Crystal; Case; Method; Remark; Result
Cl-terminated Si(100)-(2×1) (one Cl per dimer atom); "F atom (bonded to Hf; F-Hf 1.88 Å; one of 3 alike) of intact adsorbed HfF4, at a coverage of 0.85/nm²"; HSE06 ΔSCF on r²SCAN+rVV10 geometries; "its lab check passed, but had no case like this; at best metastable, as a reacted form is lower"; F 1s core ionization energy (relative to the vacuum level of the surface with no adsorbate, calibrated using one experimental peak) 690.42 eV
the aqueous cleavage of the Sn-O bond of Sn(OH)3-OSn(OH)3 (a cluster model of SnO2) by acid hydrolysis with H3O⁺; 1 further explicit water, etchant at 1 mol/L, hydrolysis; B3LYP-D4/C-PCM; "this method missed its lab check; the metal has fewer neighbors than in many solids, so may react far more easily than its film; the metal may hold too few waters; with so few waters the separated reactants lie too high, so the etchant seems too reactive; ωB97M-V's barriers on metals are below measured ones; forms with a further bridge, which can be much lower, were left out"; increase in Gibbs energy at 25 °C across the pair of points setting the barrier in ωB97M-V 33.8 kJ mol⁻¹
F at the Σ5 symmetric tilt GB in bcc Mo with boundary plane (310) and tilt axis [001]; interstitially segregated, 1.27 solute atoms per square nanometre; r²SCAN + Landauer transport; this method missed its lab check on pure metals' clean boundaries; "impurity-induced excess boundary resistance (resistance × area) 0.133 fΩ m²; area-normalized resistance 0.799 fΩ m²; mean electron reflectivity 49.5 %; ballistic Landauer conductance per unit area 0.6196 ×10¹⁵ S/m²"
SiCl2SiCl3 on Co/Si-terminated CoSi(100); -; RPBE//rev-vdW-DF2; "the same calculation in rev-vdW-DF2 missed its lab check; an adsorbate has partly split"; formation energy referenced to gas-phase HCl, SiH4 and H2 -3.92 eV
trimethylsilylated α-cristobalite SiO2(101) (2.4 OSiMe3/nm², 2.4 OH/nm²); "C atom (bonded to 3 H and C; one of 2 alike) of intact adsorbed AlMe2(OiPr), at a coverage of 0.61/nm²"; r²SCAN ΔSCF on r²SCAN+rVV10 geometries; "not checked against measurements; one of several forms of this termination"; "C 1s BE shift from gas-phase Al(CH3)2(OiPr) (reference atom: C bonded to 3 H and C) -1.33 eV; initial-state part of the C 1s shift (relative to C bonded to 3 H and C in gaseous AlMe2(OiPr)) -0.62 eV; final-state (screening) part of the C 1s shift (relative to C bonded to 3 H and C in gaseous AlMe2(OiPr)) -0.71 eV"
Sc substituting for Al at the metastable form of the coincidence interface of Al3Sc(111) with N-terminated wurtzite AlN(000-1); one antisite in an interface area of 1.16 nm², surface-cell ratio 4:13, relative rotation 13.9°, mismatch accommodated in AlN (3.2%, 3.2%); r2SCAN; "this method missed its lab check; an idealized interface, with no sites tried inside the AlN; the clean interface may be only metastable; the fracture surfaces are metastable; a lower, rearranged form isn't counted; the conductor would break within itself first; includes a transfer of charge that parted faces wouldn't have"; "ΔW_sep per antisite (Rice–Wang), antisite on the AlN fracture surface, negative if embrittling -2.79 eV; change in the work of separation per unit area, antisite atom on the AlN fracture surface -0.39 J/m^2"
a Si dangling bond (backed by three Si) near the interface of HfO2 on Si(001); 0.7 Å into the Si from interface 2, the lower (001) face of Si against HfO2, total charge +1, reaction: Si-H + H in a bond of the channel → bare Si + H2; r²SCAN + transition-state theory with a kT/h prefactor; "one path at one site in one model; the same calculation in HSE06 missed its lab check"; "decadic logarithm of the forward rate constant in 1/s, corrected for zero-point energy, at 125 °C 2.2; decadic logarithm of the forward rate constant in 1/s, corrected for zero-point energy, at 400 °C 6.8; base-10 logarithm of the reverse rate constant (s⁻¹) including zero-point energy at 125 °C 7.6; base-10 logarithm of the reverse rate constant (s⁻¹) including zero-point energy at 400 °C 10.0"
SnO2 (P42/mnm) with Ti on 6.25% of the Sn sites (1.7×10²¹ cm⁻³); periodic array of neutral dopants, at the undoped r2SCAN lattice, no spin-orbit coupling; r2SCAN; not checked against measurements; electron–dopant scattering potential (rms matrix element × cell volume) for states 0.82 Å⁻¹ apart and 1.90 eV from the band edge 75 eV Å³